First-principles data

crystal; space group; system; functional; remark; axial ¹⁰⁵Pd hyperfine coupling b (A∥ = a + 2b) [MHz]
tetragonal SrTiO₃; -; Pd_Ti, charge -1, spin 1/2, about C1 symmetry, nucleus: Pd with 6 O at 1.99 to 2.13 Å, part of the defect and with the most spin; HSE; "transition-metal guests' couplings missed their lab check; some of the distortion may be the host's own; the orbital term is left out, and may be large"; -39.1
α-Al₂O₃; R3̄c; Pd_Al, charge 0, spin 1/2, about C1 symmetry, nucleus: Pd with 6 O at 1.98 to 2.14 Å, part of the defect and with the most spin; HSE; "transition-metal guests' couplings missed their lab check; the orbital term is left out, and may be large"; -39.6